Computed values

PET-OMat-S (machine-learned potential) gives monoclinic Pb<sub>2</sub>MgGeSe<sub>2</sub>S<sub>2</sub> [C2] (remark: doubtful: the cell and its end members may not have kept one structure) an energy of mixing from Pb2MgGeS4 and Pb2MgGeSe4 in the Pmm2 structure of 5.896 meV/atom.